Computed values

[anisotropic Eliashberg theory in r2SCAN] Nb4CoNi (P4/mcc), spin-orbit: if heavy: anisotropic Eliashberg Tc with the r2SCAN functional (incl. SOC correction, if any) = 3.6 K
[anisotropic Eliashberg theory in r2SCAN] GaV4N3 (P63/mmc), spin-orbit: if heavy: anisotropic Eliashberg Tc with the r2SCAN functional (incl. SOC correction, if any) = 4.1 K
[anisotropic Eliashberg theory in r2SCAN] C40 VSi2 (P6422), spin-orbit: if heavy: anisotropic Eliashberg Tc with the r2SCAN functional (incl. SOC correction, if any) = 0.8 K
[anisotropic Eliashberg theory in r2SCAN] YCBr (C2/m), spin-orbit: if heavy: anisotropic Eliashberg Tc with the r2SCAN functional (incl. SOC correction, if any) = 6.4 K
[anisotropic Eliashberg theory in r2SCAN] TiVC2 (P-3m1), spin-orbit: if heavy: anisotropic Eliashberg Tc with the r2SCAN functional (incl. SOC correction, if any) = 15.7 K
[anisotropic Eliashberg theory in r2SCAN] ScZrP2 (P4/mmm), spin-orbit: if heavy: anisotropic Eliashberg Tc with the r2SCAN functional (incl. SOC correction, if any) = 1.5 K
[anisotropic Eliashberg theory in r2SCAN] SiB4As3 (P-43m), spin-orbit: if heavy: anisotropic Eliashberg Tc with the r2SCAN functional (incl. SOC correction, if any) = 1.0 K
[anisotropic Eliashberg theory in r2SCAN] LiC5 (Cmmm), spin-orbit: if heavy: anisotropic Eliashberg Tc with the r2SCAN functional (incl. SOC correction, if any) = 1.1 K
[anisotropic Eliashberg theory in r2SCAN] Zr8Tc (C2/m): anisotropic Eliashberg Tc with the r2SCAN functional (incl. SOC correction, if any) = 5.9 K
[anisotropic Eliashberg theory in r2SCAN] Nb2Mo2C3 (C2/m), spin-orbit: if heavy: anisotropic Eliashberg Tc with the r2SCAN functional (incl. SOC correction, if any) = 9.4 K
[anisotropic Eliashberg theory in r2SCAN] Mg3B4O (R-3m), spin-orbit: if heavy: anisotropic Eliashberg Tc with the r2SCAN functional (incl. SOC correction, if any) = 35.8 K